DFT results

1. gas-phase electron-impact dissociative ionization e + PH2Br → PHBr⁺ + H + 2e: ωB97M-V//ωB97X-D3(BJ) (remark: not checked against measurements) thermodynamic threshold energy at 0 K 12.11 eV
2. gas-phase ion-pair formation e⁻ + MgEtCl → MgCl⁻ + C2H5⁺ + e⁻: B2GP-PLYP-D3(BJ)//ωB97X-D3(BJ) (remark: not checked against measurements) thermodynamic threshold energy at 0 K 8.94 eV
3. dissociative ionization channel Sn(allyl)(g) + e⁻ → Sn⁺(g) + allyl(g) + 2 e⁻: PBE0-D3(BJ)//ωB97X-D3(BJ) (remark: not checked against measurements) thermodynamic threshold energy at 0 K 9.20 eV
4. gas-phase dissociative electron attachment e⁻ + SbH2(vinyl) → SbH(vinyl) + H⁻: CCSD(T)//ωB97X-D3(BJ) (remark: not checked against measurements) thermodynamic threshold energy at 0 K 2.00 eV